Computed values

DFT-r2SCAN run on MnCoP2 (Pmc2_1) finished: volumetric mass density = 6.25 g/cm³, E_compound − E_competing phases = 55 meV per atom, cohesive energy E_c = 4.21 eV/atom, Fermi-level density of states = 0.41 per eV per atom
DFT-r2SCAN run on Pd13Te3 (Fd-3m) finished: volumetric mass density = 11.22 g/cm³, E_compound − E_competing phases = 9 meV per atom, cohesive energy E_c = 3.97 eV/atom, Fermi-level density of states = 0.54 per eV per atom
DFT-r2SCAN run on ZrCoRh2 (P4/mmm) finished: volumetric mass density = 9.92 g/cm³, E_compound − E_competing phases = 48 meV per atom, cohesive energy E_c = 5.89 eV/atom, Fermi-level density of states = 0.49 per eV per atom
DFT-r2SCAN run on ZnMo6N6 (Fm-3m) finished: volumetric mass density = 8.34 g/cm³, E_compound − E_competing phases = 188 meV per atom, cohesive energy E_c = 5.25 eV/atom, Fermi-level density of states = 0.38 per eV per atom
DFT-r2SCAN run on Mn2CoZn (P1) finished: volumetric mass density = 7.38 g/cm³, E_compound − E_competing phases = 139 meV per atom, cohesive energy E_c = 3.21 eV/atom, Fermi-level density of states = 0.52 per eV per atom
DFT-r2SCAN run on Sr2C (Fm-3m) finished: volumetric mass density = 4.09 g/cm³, cohesive energy E_c = 3.22 eV/atom
DFT-r2SCAN run on ScZrN (P3m1) finished: volumetric mass density = 5.41 g/cm³, E_compound − E_competing phases = 18 meV per atom, cohesive energy E_c = 6.28 eV/atom, Fermi-level density of states = 0.29 per eV per atom
r2SCAN+rVV10 run on SiTeSe (C2/m) finished: volumetric mass density = 4.09 g/cm³, E_compound − E_competing phases = 31 meV per atom, cohesive energy E_c = 3.59 eV/atom
DFT-r2SCAN run on YAuF6 (Cmme) finished: volumetric mass density = 5.46 g/cm³, E_compound − E_competing phases = 55 meV per atom, cohesive energy E_c = 4.38 eV/atom
r2SCAN+U run on CdMn3Ti2O8 (Imm2) finished: volumetric mass density = 4.93 g/cm³
DFT-r2SCAN run on Co4NiIr5 (P2/c) finished: volumetric mass density = 16.39 g/cm³, E_compound − E_competing phases = 48 meV per atom, cohesive energy E_c = 5.88 eV/atom, Fermi-level density of states = 0.85 per eV per atom
DFT-r2SCAN run on CaMnO2 (I-42d) finished: volumetric mass density = 3.54 g/cm³, E_compound − E_competing phases = 113 meV per atom, cohesive energy E_c = 5.20 eV/atom
DFT-r2SCAN run on TiAs (P6_3/mmc) finished: volumetric mass density = 5.90 g/cm³, E_compound − E_competing phases = -156 meV per atom, cohesive energy E_c = 4.84 eV/atom, Fermi-level density of states = 0.47 per eV per atom
r2SCAN+U run on BiCrO3 (Ima2) finished: volumetric mass density = 8.59 g/cm³, E_compound − E_competing phases = 24 meV per atom; vs measured: BiCrO3 (perovskite, C2/c): density 8.715 g/cm³ (from unit-cell volume)
r2SCAN+rVV10 run on AlHTe (Pnma) finished: volumetric mass density = 4.06 g/cm³, E_compound − E_competing phases = 27 meV per atom, cohesive energy E_c = 3.16 eV/atom
r2SCAN+rVV10 run on LiAlGe2As4 (I-4) finished: volumetric mass density = 4.42 g/cm³, E_compound − E_competing phases = 29 meV per atom, cohesive energy E_c = 3.51 eV/atom
r2SCAN+rVV10 run on HgSc2SiO6 (C2/c) finished: volumetric mass density = 5.70 g/cm³, cohesive energy E_c = 6.01 eV/atom
r2SCAN+rVV10 run on SiSe (C2/m) finished: volumetric mass density = 3.39 g/cm³, E_compound − E_competing phases = 99 meV per atom, cohesive energy E_c = 4.04 eV/atom, Fermi-level density of states = 0.03 per eV per atom
r2SCAN+rVV10 run on Sr4Ca2PbSnO2 (Cmmm) finished: volumetric mass density = 5.14 g/cm³, E_compound − E_competing phases = 27 meV per atom, cohesive energy E_c = 4.18 eV/atom, Fermi-level density of states = 0.01 per eV per atom
DFT-r2SCAN run on Li3In2Se4F (Cm) finished: volumetric mass density = 4.24 g/cm³, E_compound − E_competing phases = 22 meV per atom, cohesive energy E_c = 3.50 eV/atom
DFT-r2SCAN run on CoPd7Si4 (P-62m) finished: volumetric mass density = 9.11 g/cm³, E_compound − E_competing phases = 60 meV per atom, cohesive energy E_c = 4.92 eV/atom, Fermi-level density of states = 0.17 per eV per atom
DFT-r2SCAN run on Ba2MoN2 (P6_3/m) finished: volumetric mass density = 5.71 g/cm³, E_compound − E_competing phases = 131 meV per atom, cohesive energy E_c = 4.59 eV/atom, Fermi-level density of states = 0.39 per eV per atom
DFT-r2SCAN run on TaOsSi (Pnma) finished: volumetric mass density = 14.95 g/cm³, E_compound − E_competing phases = -124 meV per atom, cohesive energy E_c = 7.52 eV/atom, Fermi-level density of states = 0.57 per eV per atom
DFT-PBEsol run on LaTh2Mn3C6 (Amm2) finished: volumetric mass density = 8.67 g/cm³, E_compound − E_competing phases = 77 meV per atom, Fermi-level density of states = 0.48 per eV per atom
DFT-r2SCAN run on Nb2InSn (Pm) finished: volumetric mass density = 8.09 g/cm³, E_compound − E_competing phases = 63 meV per atom, cohesive energy E_c = 4.74 eV/atom, Fermi-level density of states = 0.98 per eV per atom
r2SCAN+U run on MnGeO4 (Pmn2_1) finished: volumetric mass density = 5.71 g/cm³, E_compound − E_competing phases = -1 meV per atom
DFT-r2SCAN run on Y2ZnRuO6 (P21/c) finished: volumetric mass density = 5.62 g/cm³, E_compound − E_competing phases = 111 meV per atom, cohesive energy E_c = 5.85 eV/atom
r2SCAN+U run on NdCuO3 (Pbcm) finished: volumetric mass density = 6.39 g/cm³, E_compound − E_competing phases = 36 meV per atom
r2SCAN+rVV10 run on Tl3GaSb4 (Cm) finished: volumetric mass density = 7.75 g/cm³, E_compound − E_competing phases = 87 meV per atom, cohesive energy E_c = 2.64 eV/atom, Fermi-level density of states = 0.26 per eV per atom
DFT-r2SCAN run on GdSc3O6 (P21/m) finished: volumetric mass density = 5.53 g/cm³, E_compound − E_competing phases = 41 meV per atom, cohesive energy E_c = 7.10 eV/atom
DFT-r2SCAN run on Ba4CoO4S (P3m1) finished: volumetric mass density = 5.51 g/cm³, E_compound − E_competing phases = 100 meV per atom, cohesive energy E_c = 5.05 eV/atom
DFT-r2SCAN run on Cs5Ag5ZnAs4 (P2/m) finished: volumetric mass density = 4.86 g/cm³, E_compound − E_competing phases = 15 meV per atom, cohesive energy E_c = 2.47 eV/atom